Pnnm CuSe₂ (101) deposited on P4₂/mnm IrO₂ (110) / r²SCAN+rVV10 / work of separation: 1.73 J/m² / shortest distance across: 1.92 Å / contact potential: -0.77 eV
Ia-3 La2O3(110) on R-3m KTbS2(10-11) / r²SCAN+rVV10 with HSE06 band edges (remark: 4f levels left out) / valence offset (film less substrate): -1.65 eV / conduction offset (film less substrate): 0.12 eV
P-6m2 LiPd (0001) deposited on Pnna GeAsSe (001) / r²SCAN+rVV10 / shortest distance across: 2.33 Å / interface dipole: -1.13 eV
Pd₂B/4H-SiC (000-1) Schottky junction / DFT-r2SCAN / interface energy: 1.20 J/m²
Ru₃Ti gate on a-SiO₂ / r²SCAN with HSE06 band edges (remark: a learned potential made the glass; doubtful) / hole barrier: 5.007 eV
Pm-3m ScRh₃ (100) deposited on I4/mcm SrS₂ (001) / r²SCAN+rVV10 / shortest distance across: 2.16 Å / interface dipole: -0.20 eV
Si0.4375Ge0.5Sn0.0625/Ge on Ge(001) / HSE06+SOC / electron barrier from the first layer into the second: 0.173 eV / hole barrier from the first layer into the second: -0.229 eV / calculated first layer's gap: 0.772 eV / calculated second layer's gap: 0.716 eV
R-3m As (0001) deposited on P6₃/mmc WS₂ (0001) / r²SCAN+rVV10 (remark: this method failed a lab check: work of separation) / work of separation: 0.30 J/m²